First-principles data

GaInZn4Au2La2 (space group C222, no. 21); GGA-PBEsol (remark: doubtful: the cell and its end members may not have kept one structure); excess enthalpy over a mechanical mixture of I-4m2 LaAuZn2In and I-4m2 LaAuZn2Ga: 0.022 meV atom⁻¹